HSE06-D3//r2SCAN+rVV10 run on HF on a fluorinated bixbyite Y₂O₃(111) slab with 3.1 F in bridging sites per nm², coverage 0.52 per nm², reacted: split into F (on Y) and H (on O), 1 F-H bond opened (remark: not checked against measurements; other products may be lower) finished: energy change on reactive adsorption of the gas-phase molecule (negative if exothermic) = -2.33 eV
ωB97X-D3(BJ) run on gaseous IrCp(CO)(SMe2)⁺, doublet, cation of: carbonyl(cyclopentadienyl)(dimethyl sulfide)iridium finished: center-to-ligand d_min(Ir–C) = 1.898 Å, maximum centre-to-ligand Ir–C distance = 2.247 Å, r(Ir-S) = 2.316 Å, C–Ir–Cp(centroid) angle = 131 °, C–Ir–S angle = 95 °, angle at Ir between the Cp ring center and S = 134 °
scalar-relativistic r2SCAN run on isolated Ga⁰–Ba⁰ atom pair, b = 0 trajectory on the lowest electronic state found, as a function of relative translational energy (remark: not checked against measurements) finished: distance of closest approach at 1 eV = 2.231 Å, distance of closest approach at 3 eV = 2.047 Å, distance of closest approach at 10 eV = 1.763 Å, distance of closest approach at 30 eV = 1.475 Å, distance of closest approach at 100 eV = 1.156 Å, distance of closest approach at 300 eV = 0.899 Å
HSE06 (partly with r2SCAN force constants) + T-matrix and Boltzmann transport run on bixbyite In₂O₃, substitutional aluminum impurity at the indium site, 1 × 10²⁰ cm⁻³ neutral defects on S₆ indium sites (remark: the same calculation in r2SCAN missed its lab check) finished: phonon heat conductivity at a temperature of 200 K = 20.1 W m-1 K-1, phonon heat conductivity at a temperature of 400 K = 8.90 W m-1 K-1, phonon heat conductivity at a temperature of 600 K = 6.03 W m-1 K-1
B2GP-PLYP-D3(BJ)//ωB97X-D3(BJ) run on neutral THF loss from gaseous AlBr₃(thf) upon electron attachment to give AlBr₃⁻, thf: tetrahydrofuran (remark: not checked against measurements) finished: thermochemical threshold at 0 K = 0.11 eV
HISS run on regular network O atom close to the interface of amorphous SiO₂ on amorphous InGaZnO₄, 2.2 Å into the amorphous InGaZnO4 from interface 1, total charge +1, reaction: O-H → H on another O, sought towards the channel's middle (remark: one path at one site in one model; the products have a lower arrangement; not checked against measurements) finished: reverse barrier = 0.51 eV, ΔE_rxn = 0.16 eV
r2SCAN on r2SCAN+rVV10 geometries run on clean, distorted cubic TaN(100) surface, O atom (bonded to Ta of the surface) of reacted O3 (split into 3 × O (on Ta)), adsorbate coverage of 0.65 per nm² (remark: the thin slab distorts; the surface is metastable, as it has a lower form; other products may be lower) finished: ground-state q_Bader(O) = -0.95 e, q_Bader(O) with the core hole (hole charge included) = -0.62 e, screening electrons gained by the adsorbate with the core hole (Bader count, which overstates charge transfer) = 0.70
r2SCAN+rVV10 run on amorphous SiO₂ with a surface OH density of 4.1 nm⁻², band of the torsion of CH3 bonded to N (mixed with the skeletal bend at Si bonded to two C, N and O; skeletal bend at Si bonded to four O; 2 modes per cell) at the reacting site after the step O-H* + SiMe3(NMe2) → O-SiMe2(NMe2)* + CH4, simulation cell of 1.5 nm² (remark: not checked against measurements; one small patch, and a learned potential made the glass; noisy force constants; the product may have lower forms; less sure, as it couples to atoms that were held) finished: infrared intensity I⊥ (per cell, field perpendicular to the surface plane) = 1.0 km/mol
HSE06 on r2SCAN geometries run on rhombohedral Al₂O₃ [R-3c], corundum lattice, sheared along [0-111] on the (01-12) plane, remaining stresses kept at zero (remark: on a coarse k-mesh that may miss the band edges) finished: band gap at the r2SCAN maximum stress = 7.08 eV
RPBE-D3//r2SCAN+rVV10 run on β-phase Si₃N₄(0001) with 6.0 NH₂ and 6.0 NH per square nanometre and WCl₆ adsorbed on it, coverage 0.67 × 10¹⁴ cm⁻², molecular state (remark: not checked against measurements; its spin isn't that in which it was relaxed; the gap nearly closes, so it's sensitive to the cell and method) finished: energy of adsorption, negative when adsorption is favorable = -0.86 eV
r2SCAN+rVV10 run on SiH3(NiPr2) adsorbed on TiN(111), with a full layer of O in the places of the next N, and H on one O in three, coverage 1.08 per nm², intact (remark: an idealized termination) finished: slab deformation energy = 0.10 eV, molecular deformation energy on adsorption = 0.21 eV, adsorbate-surface interaction energy E_int at the adsorbed geometry = -1.26 eV, non-local dispersion part of the adsorption energy = -0.59 eV
rev-vdW-DF2 run on surface reaction CHCHCCHCH_ads → CHCHC_ads + C₂H₂_ads over Mo(110) (remark: not checked against measurements) finished: reaction energy at infinite separation of the adsorbed species = -0.74 eV
HISS run on β-Ga2O3 [C2/m], Ag on Ga's site, on the Ga site with 6 O neighbours at a mean 2.00 Å, net spin 1 μB at charge -1 and 0 μB at charge -2 (remark: the host also self-traps holes; such values missed their lab check) finished: PL FWHM (0 K, hole capture, initial charge -2) = 0.52 eV
CCSD(T)//ωB97X-D3(BJ) run on gaseous RhCl2(OH), name: dichloro(hydroxo)rhodium (remark: not checked against measurements) finished: E(neutral) − E(anion) at the anion's equilibrium geometry = 3.87 eV
r2SCAN+rVV10 run on SiMe4 adsorbed on bare rutile TiO2(110), coverage 0.87 per nm², intact finished: net Bader charge of the adsorbate = 0.06 e, VL shift upon adsorption = -0.53 eV
r2SCAN-D4/SMD//B3LYP-D4 run on the aqueous cleavage of the Si-O bond of Si(OSiH3)2F-OSiH3 (a cluster model of SiO2) by H2PO4⁻, 3 further explicit waters, etchant at 1 mol/L, associative path (remark: this method missed its lab check; the change with temperature is unreliable) finished: decadic logarithm of the Eyring–Polanyi rate per bond in s⁻¹ at 80 °C with etchant at 1 mol dm⁻³ = 5.8, decadic logarithm of the Eyring–Polanyi rate per bond in s⁻¹ at 160 °C with etchant at 1 mol dm⁻³ = 5.2
optB88-vdW//rev-vdW-DF2 run on bond scission of adsorbed CH₃C(CH₂)(CH₃)NH₂ that gives CH₃C(CH)(CH₃)NH₂* and H* on ruthenium (0001) (remark: the same calculation in rev-vdW-DF2 missed its lab check) finished: activation energy from the adsorbed reactant = 0.38 eV
rev-vdW-DF2 run on the reaction Nb(CO)4* → Nb(CO)3* + CO* on Si-terminated NbSi2(10-12) (remark: this method missed its lab check; the surface itself rearranges) finished: activation energy from the adsorbed reactant = 0.61 eV
r2SCAN meta-GGA run on zinc-blende BP [F-43m], interstitial H (remark: this charge state isn't settled) finished: dNN(H–B) at q = +1 = 1.26 Å, dNN(H–B) at q = 0 = 1.22 Å
HISS run on two H at a single O vacancy site in amorphous In Zn oxide with In and Zn in the atomic ratio 1:5 (remark: a learned potential made the glass; not checked against measurements) finished: SD of the (+2/0) CTL over sites = 0.16 eV, std. dev. of ε(+2/0) across sites, each charge state taken after any hop to lower energy = 0.18 eV
PBEsol ΔSCF on r2SCAN+rVV10 geometries run on Al(111) (clean surface), C atom (in C2H5Zn; bonded to 3 H and C) of reacted ZnEt2 (split into C2H5Zn (on Al) and C2H5 (on Al)), adsorbate coverage of 0.91 per nm² (remark: its lab check passed, but had no case like this; other products may be lower; a charge-transfer final state, so the main line may lie higher) finished: BE(C 1s) relative to the Fermi edge with single-line experimental calibration = 284.59 eV
r2SCAN-D4//PBE0-D3(BJ) run on gas-phase reaction AlMe2Cl(CO) → AlMe2Cl + CO (remark: this method missed its lab check) finished: enthalpy of bond dissociation at 298 K = 39.9 kJ mol⁻¹
scalar-relativistic MP2 run on isolated Kr⁰–Sb⁰ atom pair, spin treatment: unrestricted, state: lowest found (remark: unlike r2SCAN's) finished: N↑ − N↓ at 0.4 Å separation = 1, N↑ − N↓ at 0.5 Å separation = 3, N↑ − N↓ at 0.7 Å separation = 1
PBE0-D3(BJ)/SMD//B3LYP-D4 with no outer waters run on reaction [Cd(H₂O)₇]²⁺ + CH₂N₅⁻ ⇌ [Cd(CH₂N₅)(H₂O)₅]⁺ + 2 H₂O in aqueous solution, ligand, in any protonation state: 5-aminotetrazolate (remark: the same calculation in ωB97M-V/SMD missed its lab check; the method's mean absolute error on like measurements is 8.8 log units) finished: log K for binding at 25 °C = 7.0